| crystal | space group | case | theory | remark | result |
|---|---|---|---|---|---|
| Pt2Co | P-62m, #189 | - | r2SCAN meta-GGA | - | net magnetic moment μ 1.0 μB/atom |
| AuPtRh2Mg4 | R-3m, #166 | neutral vacancy on the rhodium sublattice (V_Rh), 32-atom cell, from the pure elements | HSE06 hybrid DFT | doubtful: it includes the strain energy of another functional's geometry | defect formation enthalpy ΔHf 1.4 eV |
| Al4NiPt3 | P4/mmm, #123 | copper on the platinum site (Cu_Pt) (14-fold site), 1 in 12 | r2SCAN+rVV10 | - | D(E) averaged from about 0.4 eV below to about 0.4 eV above EF 0.333 states/eV per atom |
| HfZr3C2 | P-3m1 | Ta substituting for Hf, 25% Ta | DFT-LDA | - | D(E) averaged from about 0.4 eV below to about 0.4 eV above EF 0.832 states/eV per atom |
| ZnAgHfMg | F-43m, #216 | - | DFT (PBEsol) | - | V/N 18 Å³/atom |
| RuGd7I12 | R-3, #148 | - | DFT (PBEsol) | - | C13 6.08 GPa; C33 13.23 GPa; C44 12.23 GPa; Voigt-Reuss-Hill Poisson ratio ν_VRH 0.173 |
| WV2TiN2 | Imm2, #44 | - | PET-OMAD-S (machine-learned potential) | - | V/N 11 Å³/atom |
| In4Cu4La3 | I-43m, #217 | - | DFT (PBEsol) | - | D(E) averaged from about 0.4 eV below to about 0.4 eV above EF 0.524 states/eV per atom |
| Pt2Ir3La | P6/mmm, #191 | - | TASK | - | D(E) averaged from about 0.4 eV below to about 0.4 eV above EF 0.712 states/eV per atom |
| SrLiAs | Pnma, #62 | (010) facet, 11.2 Å film | sX-LDA | - | electron affinity (EA) 2.1 eV |
| AgFeSc2 | P4/mmm, #123 | - | HISS+SOC | - | theoretical energy band gap 0.0 eV |
| TiIrGe | Pnma | (010) surface, 7.9 Å film | HSE06 hybrid DFT | - | electron affinity (EA) 4.3 eV |
| Au2Ca4Ge | R-3m, #166 | (10-11) facet, 12.9 Å film | r2SCAN+rVV10 | doubtful: it includes the strain energy of another functional's geometry | surface energy per unit area 0.9 J/m^2 |
| ZrHfO4 | I41md, #109 | neutral zirconium-on-hafnium antisite defect (Zr_Hf), 24-atom cell | HSE06 hybrid DFT | - | theoretical largest energy gap near the Fermi level 5.881 eV; theoretical E_gap (HOMO-LUMO) 5.881 eV |
| Ni2PdP | Cmcm, #63 | - | PET-OMat-S (machine-learned potential) | - | V/N 12 Å³/atom |
| B4CO4 | I-4 | (110) surface, 4.0 Å film | HSE06 hybrid DFT | - | theoretical minimum direct energy gap 5.522 eV |
| MoPd5 | P-62m | - | DFT (PBEsol) | - | V/N 15 Å³/atom |
| SnPb3SSe3 | Pmm2, #25 | neutral interstitial sulfur (S_i), 32-atom cell | r2SCAN meta-GGA | - | largest displacement of a host atom 1.214 Å |
| Na2KP | Pmmn, #59 | (100) facet, 9.8 Å film | HSE06 hybrid DFT | - | surface energy per unit area 0.4 J/m^2 |
| In2Pd4LaMg | R-3m, #166 | lithium on the magnesium site (Li_Mg), 1 in 4 | r2SCAN meta-GGA | - | D(E) averaged from about 0.4 eV below to about 0.4 eV above EF 0.467 states/eV per atom |
| Ga6ZrHf | P4/mmm, #123 | tin on the gallium site (Sn_Ga) (next to 8 Ga and 4 Hf), 1 in 24 | BEEF-vdW | - | D(E) averaged from about 0.4 eV below to about 0.4 eV above EF 0.444 states/eV per atom |
| AuPS2 | Pm, #6 | - | DFT-LDA | - | harmonic average of the effective mass of holes over crystal directions 0.754 m_0 |
| Mo3W | Fm-3m, #225 | iron on the molybdenum site (Fe_Mo) (next to 4 Mo and 4 W), 4.17% Fe | BLYP | doubtful: the moment doesn't fit the electron count, so bands are partly filled on this k-mesh | net spin magnetic moment per cell 2.631 μB; largest on-site spin moment 2.367 μB |
| In2SeS | P2/m, #10 | - | DFT (PBEsol) | - | V/N 24 Å³/atom |